compound, symmetry, method, result, experiment
KCo4O8, P-1, r²SCAN, computed band gap 0.00 eV, -
manganese sulfate, "Pmn2₁, no. 31", r2SCAN+U, heat of formation -1.84 eV/atom, "MnSO4 (Cmcm): formation enthalpy = -254.6 kcal/mol (298 K, evaluated from literature data)"
orthorhombic bismuth selenide, -, r2SCAN+rVV10, Bi-s weight at the VB edge 16 %, -
Fe₂LaSi₂, "I4/mmm, no. 139", GGA-PBE, crystallographic density Dx 6.24 g cm⁻³; energy above the convex hull of competing phases -58 meV/atom; cohesive energy per atom 5.24 eV/atom; total DOS at the Fermi energy 0.61 per eV per atom, -
ScOCl, Pmmn, r2SCAN+rVV10, bulk modulus 40 GPa, -
CaMnNi2P2, P-3m1, r²SCAN, heat of formation -0.82 eV/atom, -
BiF₆KTl₂, "Fm3̄m, no. 225", r²SCAN, computed band gap 3.54 eV, -
ordered Rb₀.₅Li₀.₅SbO₃, "P3̄1m, no. 162", r²SCAN, average volume per atom 16.0 Å³ per atom, -